Computed values

Al3 Ge2 La3 Rh1 (space group P6̄2m) by PBEsol -> density of states within about 0.2 eV of the Fermi energy 0.379 states/eV per atom, Hill shear modulus 49.67 GPa, VRH-averaged elastic modulus E 124.2 GPa, elastic stiffness c11 121.4 GPa, elastic stiffness c12 49.67 GPa, elastic stiffness c13 63.66 GPa
IrPdCuGa (space group F-43m) by HSE12s -> density of states within about 0.2 eV of the Fermi energy 0.260 states/eV per atom, avg. Fermi velocity v_F 7.604 10⁵ m/s
Br3 I1 Mo2 O2 (space group P1) by PBEsol+SOC (remark: doubtful) -> density of states within about 0.2 eV of the Fermi energy 0.477 states/eV per atom, largest atomic spin magnetic moment 0.901 μB
Mo1 Nb1 Se1 Te3 (space group P3m1), ε_biax = -3% in the (0001) plane by rVV10 (remark: doubtful: two programs disagree under rVV10) -> density of states within about 0.2 eV of the Fermi energy 0.612 states/eV per atom
Cu1 Ni1 O2 (space group C2/m), ε_biax = +0.5% in the (001) plane by N12 -> density of states within about 0.2 eV of the Fermi energy 0.316 states/eV per atom, avg. Fermi velocity v_F 2.428 10⁵ m/s, spin polarization near E_F 89.94 %, largest atomic spin magnetic moment 1.055 μB, strain energy 0.244 meV/atom, average in-plane stress (σ_xx + σ_yy)/2 (tensile > 0) 1.177 GPa
S1 Te2 Zn3 (space group P3̄m1) by vdW-DF-cx -> density of states within about 0.2 eV of the Fermi energy 0.351 states/eV per atom
ZnVGe (space group P4/nmm) by r2SCAN -> density of states within about 0.2 eV of the Fermi energy 0.493 states/eV per atom, free-carrier plasma energy averaged over all directions 3.910 eV, in-plane Drude plasma frequency 4.419 eV, Drude ħω_p (c-axis component) 2.610 eV, ρ_0λ averaged over transport directions 14.29 10⁻¹⁶ Ω m², bulk resistivity × MFP, basal plane 11.74 10⁻¹⁶ Ω m²
Al2 Cu1 Ga1 La1 (space group Imm2) by mBEEF -> density of states within about 0.2 eV of the Fermi energy 0.270 states/eV per atom